{"formula": "HfZr₃Ti₂N₆", "sg": "P3̄m1", "case": "+3% uniaxial strain along [11-20], other dimensions held", "xc": "PBEsol", "electronic density of states near the Fermi level (within about 0.4 eV) [states/eV per atom]": 0.356, "ΔE vs. the undeformed cell [meV per atom]": 13.79, "uniaxial stress (tension positive) [GPa]": 13.27}
{"formula": "FeCoO₂", "sg": "P3m1", "case": "+1.5% uniaxial strain along [0001]", "xc": "PBEsol", "electronic density of states near the Fermi level (within about 0.4 eV) [states/eV per atom]": 0.992, "degree of spin polarisation around E_F [%]": -80.87, "largest on-site spin moment [μB]": 3.494, "ΔE vs. the undeformed cell [meV per atom]": 0.485}
{"formula": "WMo₂N₃", "sg": "P6̄m2", "xc": "PBEsol", "electronic density of states near the Fermi level (within about 0.4 eV) [states/eV per atom]": 0.451}
{"formula": "WMo₃", "sg": "P1̄", "xc": "PBE", "electronic density of states near the Fermi level (within about 0.4 eV) [states/eV per atom]": 0.609}
{"formula": "Ag₅CuSn₂", "sg": "Pm", "case": "+2% uniaxial strain along [010]", "xc": "PBEsol", "electronic density of states near the Fermi level (within about 0.4 eV) [states/eV per atom]": 0.271, "uniaxial stress (tension positive) [GPa]": 1.562}
{"formula": "Re₂PtGa", "sg": "Pmmm", "xc": "LDA", "electronic density of states near the Fermi level (within about 0.4 eV) [states/eV per atom]": 0.815}
{"formula": "Co2Pt3Si10", "sg": "I4/mmm", "xc": "PBEsol", "electronic density of states near the Fermi level (within about 0.4 eV) [states/eV per atom]": 0.190}
{"formula": "Ta₂NbC₃", "sg": "P3", "xc": "PBE", "electronic density of states near the Fermi level (within about 0.4 eV) [states/eV per atom]": 0.515}